First-principles data

reconstructed F-terminated amorphous SiO2, one impact of a neutral 25 eV Ar atom, incident along the normal, aimed at a point 0.1 Å from the highest atom, which is F, on a line that passes 0.10 Å from F 0.8 Å above the top and 1.02 Å from Si 0.4 Å below the top, slab at 0 K, at the moment of the greatest force on the projectile; PBEsol on r²SCAN geometries (remark: not checked against measurements; one trajectory, not a mean; a learned potential made the glass); potential energy with respect to the substrate at rest and the projectile at infinite separation: 9.73 eV
heavily zinc-doped GaAlAs2 (P-4m2) with 12.5% gallium-site substitution (1.4×10²¹ cm⁻³), ordered alloy, neutral dopants in a periodic supercell, undoped r2SCAN lattice parameters, without SOC; r2SCAN (remark: not checked against measurements); energy of the VBM above the Fermi level for the undoped host at the same hole concentration, assuming rigid bands: 0.287 eV; DOS at the Fermi level in the rigid-band approximation (undoped host, same hole density): 7.6e+21 per eV per cm³
Al2O3 on InGaZnO4 (both amorphous), Zn atom (bonded to 4 O at 1.94 to 2.04 Å; 3.0 Å from the defect's centre; 6.7 Å into the amorphous InGaZnO4 from the other interface) at an O vacancy with added 2 H (charge +4; 6.3 Å into the amorphous InGaZnO4 from the interface) in a stack; PBEsol ΔSCF on HSE06 geometries (remark: atoms' shifts narrowly missed their lab check; one small model of the interface; includes a wider rearrangement of the stack; an unsure alignment; the passivant doesn't stay bonded at the defect); Zn 2p core-level shift with respect to the mean binding energy in the interior of a-InGaZnO4 without the defect: 0.99 eV; initial-state contribution to the Zn 2p core-level shift relative to the mean line position inside defect-free amorphous InGaZnO4: 1.02 eV; Zn 2p final-state shift, referenced to the mean peak position in the interior of the pristine amorphous InGaZnO4: -0.03 eV
amorphous In-Zn oxide (In:Zn = 1:1), Zn atom (neighbours O at 1.95, 1.98 and 2.02 Å; H at 1.62 Å; nearest metal Zn at 2.78 Å; 1.62 Å from the defect) at an O vacancy holding one H (charge -1; as H on metal; the missing O was bonded to 1 In and 2 Zn; nearest metals Zn at 1.7 Å, Zn at 1.9 Å, In at 2.1 Å, Zn at 3.3 Å and Zn at 3.5 Å); HSE06 ΔSCF on r²SCAN geometries (remark: not checked against measurements; a learned potential made the glass; it may ionize in a larger cell; metals trap two of the electrons, and in HSE06 such forms are almost never as stable as charge +1; without the cell's charged background, about 0.2 eV higher per unit of positive charge); Zn 2p core-level shift (CLS) from the mean Zn binding energy in the pristine film: 0.39 eV
TiN(100) slab, bare before N was replaced by 3 F at 5.6 per nm², recoil ejection of TiF from the surface, outward normal kick, whole TiF moiety, anchored by 1 Ti-N and 3 Ti-F bonds, Ti 0.74 Å below the highest atom, 0.71 nm² cell, 0 K; r2SCAN (remark: not checked against measurements); single-point removal energy of neutral TiF with no geometry optimization: 8.45 eV
(Na, Y) co-doped layered hexagonal ZnO with 4.17% Na and 4.17% Y on the cation sites, layers held flat, zero external stress, random alloy modelled by one Zn44Na2Y2O48 SQS; r²SCAN+rVV10; O effective coordination number: 4.3; mean bond distance of O to its bonded neighbours: 2.036 angstrom
amorphous In-Ga-Zn oxide (In:Ga:Zn = 1:1:2), O atom (bonded to 1 In, 1 Ga and 2 Zn; 3.87 Å from the defect) at interstitial H (charge +1; as a hydroxyl; nearest metals Zn at 2.4 Å, Zn at 2.6 Å, Ga at 2.6 Å, In at 2.8 Å and Ga at 2.8 Å); r2SCAN (remark: such values missed their lab check; a learned potential made the glass); ¹⁷O quadrupole coupling C_Q (eQV_zz/h): 3.34 MHz; asymmetry ηQ of the quadrupole coupling tensor: 0.43
bare Ni(111), ordered monolayer of the thiol C6HF5S (R-SH → RS* + ½ H2, R = pentafluorophenyl), 3.21 molecules per nm², 2 per cell; rev-vdW-DF2; average number of molecule–surface bonds: 3 per molecule; mean S_ads–Ni_surf bond length: 2.23 angstrom